Computed values

surface reaction CNC_ads → CN_ads + C_ads over Ni(111) by RPBE//rev-vdW-DF2 (remark: not checked against measurements) -> surface reaction energy ΔE, each adsorbate in its own cell -0.32 eV
Mo Σ5 (001) twist GB (bcc) with Nb, one segregated atom for every 0.99 nm² of boundary by DFT-r2SCAN (remark: only its sign was checked against measurements) -> Rice-Wang strengthening energy per solute atom (positive = strengthening, negative = embrittling), solute in its most stable site on either fracture surface 0.00 eV, change in work of separation per unit area (solute at its most stable site on either fracture surface) 0.00 J m⁻²
bare Ru(0001), N atom (in C5H16NSi2; bonded to H and 2 Si, and to Ru of the surface) of reacted SiMe3(NHSiMe3) (split into C5H16NSi2 (on Ru) and CH3 (on Ru)), coverage 0.99 per nm² by PBEsol ΔSCF on r2SCAN+rVV10 geometries (remark: not checked against measurements; other products may be lower) -> core-level N 1s binding-energy shift (relative to N bonded to H and 2 Si in gaseous SiMe3(NHSiMe3), after adding the adsorbate-free surface's work function) 0.01 eV
a-In–Ga–Zn–O with cation ratio In:Ga:Zn = 10:1:1, O atom (bonded to 4 In; 2.98 Å from the defect) at an O vacancy (charge 0; the missing O was bonded to 3 In; nearest metals In at 1.7 Å, In at 2.1 Å, In at 2.1 Å, In at 3.1 Å and In at 3.6 Å) by DFT-r2SCAN (remark: not checked against measurements; a learned potential made the glass; with the core hole its sign may differ) -> O 1s binding energy shift in the initial-state approximation, relative to the O mean in the pristine film 0.13 eV, initial-state O 1s core-level shift (CLS) from the same atom's binding energy in the pristine structure 0.07 eV